| formula | symmetry | functional | DOS within ~0.2 eV of EF [states/eV per atom] |
|---|---|---|---|
| Al₃Pt₂ | R3̄m | PBE | 0.459 |